According to DFT (PBE), N substituting for O in IrO2 [P42/mnm] (1 in 16) has a lattice constant a of 4.543 Å, a unit-cell parameter c of 3.186 Å, an average distance from the impurity site to the 3 nearest atoms of 1.937 Å and a lattice volume change on a per-atom basis of 0.003 %.

According to DFT (PBE), a sheet of CrSiS3 (remark: not the ground state) has an average distance from each atom to its closest neighbor of 2.223 Å, a geometric thickness (center to center of the outermost atoms) of 3.078 Å, a lattice constant a of 5.942 Å and a mean S–neighbor distance (3 nearest neighbors) of 2.359 Å.

According to r2SCAN+SOC, the hexagonal ZrWC2 (11-20) surface [P-6m2] (t_film = 9.3 Å) has a work function Φ of 3.9 eV.

At the DFT (PBEsol) level, the (001) surface of rutile VO2 [P42/mnm] (4.2 Å film) shows an average distance from each atom to its closest neighbor of 1.801 Å, a geometric slab thickness excluding atomic radii of 2.709 Å and a min. internuclear distance of 1.792 Å.